crystal	space group	method	result
BaB2O5H2	P2/c, monoclinic	DFT-r2SCAN	hole eff. mass (a direction) 0.80 mₑ; hole eff. mass (c direction) 8.7 mₑ
Fe2LiCsCl8	C2/m, monoclinic	r2SCAN+U+rVV10	hole eff. mass (b direction) 1.9 mₑ; hole eff. mass (5° from a) 6.0 mₑ; valence-band hole effective mass at an angle of 5° to the reciprocal axis c* 44 mₑ
AuYOSe	P21, monoclinic	DFT-r2SCAN	hole eff. mass (b direction) 0.66 mₑ; hole eff. mass (3° from a) 0.79 mₑ; valence-band hole effective mass at an angle of 3° to the reciprocal axis c* 6.2 mₑ
TiMnSb2O8	Cmmm, orthorhombic	r2SCAN+U	hole eff. mass (a direction) 6.2 mₑ; hole eff. mass (c direction) 7.0 mₑ; hole eff. mass (b direction) 49 mₑ